formula & symmetry & case & theory & remark & result \\
\hline
NbIn & P4/mmm & - & r2SCAN+rVV10 & - & formation energy -0.04 eV per atom \\
TiCu3 & Pmmn & - & r²SCAN & - & shear elastic modulus 58 GPa; E 155 GPa \\
Co$_{14}$Al & P4$_{2}$/mnm & $\mathrm{O_{i}}$ defect & r²SCAN & - & excess volume of the cell with one added O atom over the pristine cell 9.6 Å3; net cell magnetic moment change ΔM for one added O atom 0.11 μ_B \\
BaZn$_{2}$O$_{3}$ & Cmc2$_{1}$ & (010) surface plane & r²SCAN & - & E$_{vac}$ − E$_{VBM}$ 4.75 eV \\
Cu$_{2}$CdSnTe$_{4}$ & I$\bar{4}$2m & - & HSE & - & atomic volume 30.5 Å^3/atom \\
AuO & C2/m & - & r2SCAN+rVV10 & - & shear elastic modulus 15 GPa; E 41 GPa \\
Cs$_{2}$MnF$_{4}$ & I4/mmm & - & r2SCAN+U & - & shear elastic modulus 16 GPa; E 42 GPa \\
CaZrGeO5 & P-1 & - & HSE & - & theoretical E$_{g}$^dir 5.69 eV; ρ 4.42 g/cm^3; energy relative to competing phases 5 meV atom⁻¹ \\
Sm2TmSi2 & P4/mbm & - & r²SCAN & 4f moments left out; the magnetic order is undecided & maximum atomic magnetic moment μ$_{max}$ 0.07 μ_B; saturation magnetisation μ_0M_s 0.04 T; absolute DOS spin polarization at E$_{F}$ 0.00 %; min(E$_{non}$-FM) − E$_{FM}$ 1 meV per magnetic atom \\
ErFe5Al7 & Imm2 & (001) surface & the study of adsorption in BEEF-vdW (on RPBE's structures) & - & BEEF-vdW ensemble uncertainty in the H adsorption energy 0.08 eV; BEEF-vdW ensemble uncertainty in the S adsorption energy 0.21 eV; BEEF-vdW ensemble standard deviation of E$_{ads}$(H) − E$_{ads}$(S) 0.23 eV \\
Ra$_{2}$BiFeS$_{5}$ & Pnma & - & r2SCAN+rVV10 & - & formation energy -1.40 eV per atom \\
Sr2Ta2O7 & Cmcm & - & HSE06 with spin-orbit coupling where it matters, at 300 K & - & conduction-band DOS effective mass from HSE06 1.08 m_0 \\
In2AsP & P-4m2 & interstitial F & r2SCAN+rVV10 & may include the filling of a band & interstitial fluorine binding energy 2.46 eV \\
Bi$_{8}$Cd$_{16}$Sb$_{7}$AsO$_{48}$ & R3 & - & r2SCANh & - & magnetic moment 0.00 Bohr magnetons per atom \\
K2SnTe3 & Cmce & - & the study of doping limits (r2SCAN+rVV10, against HSE06's band edges) & - & E$_{F}$ − E$_{V}$ at the p-type doping limit -0.06 eV \\
KP$_{3}$O$_{8}$ & Pnma & - & r²SCAN & - & ρ 2.34 g/cm^3; energy relative to competing phases 16 meV atom⁻¹; cohesive energy E$_{c}$ 5.06 eV per atom \\
CsAs$_{2}$Te$_{4}$ & P1 & - & r²SCAN & - & theoretical energy gap 0.86 eV \\
Hf3AuN & Cmcm & - & r²SCAN & - & shear elastic modulus 93 GPa; E 239 GPa \\
Hf$_{36}$ZrSi$_{17}$C$_{18}$ & P$\bar{6}$m2 & - & r²SCAN & - & ρ 10.69 g/cm^3; energy relative to competing phases 145 meV atom⁻¹; cohesive energy E$_{c}$ 7.09 eV per atom; DOS at the Fermi level 0.37 per eV per atom \\
Sr$_{3}$WO$_{6}$ & Cc & - & r²SCAN & - & depth of the electron polaron state below the conduction band minimum 1.67 eV; electron self-trapping energy 0.64 eV \\
Ti$_{2}$Co$_{12}$P$_{7}$ & P$\bar{6}$ & - & r²SCAN & - & ρ 7.29 g/cm^3; energy relative to competing phases -5 meV atom⁻¹; cohesive energy E$_{c}$ 4.93 eV per atom; DOS at the Fermi level 0.40 per eV per atom \\
Cd$_{3}$BeS$_{4}$ & I$\bar{4}$2m & (102) surface plane & HSE06, as a correction to r2SCAN+rVV10 & - & HSE06 ionisation potential (IP) 6.72 eV; depth of the HSE06 conduction band edge below the vacuum level at the most stable surface 3.90 eV \\
Zr$_{3}$SbN & Cmcm & (131) surface plane & r²SCAN & - & work function Φ 3.62 eV \\
Al$_{2}$VO$_{5}$ & Cmcm & (100) surface plane & r2SCAN+U+rVV10 & - & surface formation energy 1.41 J/m² \\
AgSbS & Pnma & (100) surface & r²SCAN & - & E$_{vac}$ − E$_{VBM}$ 4.84 eV \\
Sr23CuHf4O32 & Cm & (110) surface & r²SCAN & - & surface formation energy 0.64 J/m² \\
Sc$_{2}$AgZn$_{16}$ & R3m & - & r²SCAN & - & magnetic moment 0.00 Bohr magnetons per atom \\
TiAsH & P$\bar{6}$m2 & (11$\bar{2}$2) surface plane & r2SCAN+rVV10 & - & surface formation energy 1.72 J/m² \\
δ-YH$_{2}$ & Fm$\bar{3}$m & - & r2SCAN+rVV10 & - & magnetic moment 0.00 Bohr magnetons per atom \\
NiRuGa$_{2}$ & P4/mmm & (111) surface plane & RPBE & - & E$_{ads}$(H) from RPBE -0.42 eV \\
LaNiGa & Pnma & - & r²SCAN & - & shear elastic modulus 27 GPa; E 73 GPa \\
Rb$_{16}$Li$_{8}$GaAl$_{7}$H$_{48}$ & C2/m & - & r2SCANh & - & magnetic moment 0.00 Bohr magnetons per atom \\